Simulation summary

| Compound | Symmetry | Functional | Remark | Computed E_gap [eV] |
|---|---|---|---|---|
| F6 Fr2 Rb1 Ru1 | Fm-3m, no. 225 | HSE06 | - | 2.66 |
| Ag2 Ca3 Cu7 | R-3m, no. 166 | r2SCAN | - | 0.00 |
| C18H32Cl2CoN12O4 | P-1 | HSE06 | - | 4.60 |
| FrSm(SeO4)2 | P-3 | HSE06 | 4f levels left out | 6.14 |
| P1 Sc3 Se2 | Immm, no. 71 | HSE06 | - | 0.00 |
| As2 Se3 Si1 Y6 | C2/m, no. 12 | r2SCAN | - | 0.00 |
| F9 K3 Ni1 Zn2 | P-3m1, no. 164 | r2SCAN+U | - | 4.80 |
| Y2Sc4C3S3 | C2/c | HSE06 | - | 0.53 |
| CeNdBr5 | P21/m | HSE06 | 4f levels left out | 0.73 |
| ordered Sr₀.₂₅Ca₀.₇₅Br₂ | R-3m, no. 166 | HSE06 | - | 5.67 |
| Br5 Cs1 Pb1 Tl2 | Immm, no. 71 | HSE06 | - | 3.06 |
| B2 F8 Na1 Tl1 | P-3, no. 147 | HSE06 | - | 7.44 |
| Ba3 O5 P2 U2 | I4/mmm, no. 139 | HSE06 | - | 1.54 |
| Rb2NdSmS4 | P2/m | HSE06 | 4f levels left out | 3.12 |
| potassium hydrogen phosphoramidate (KPO₃NH₃) | P2₁/c, no. 14 | HSE06 | - | 6.52 |
| Ruddlesden-Popper Sr₂ZrO₄ | I4/mmm, no. 139 | HSE06 | - | 4.73 |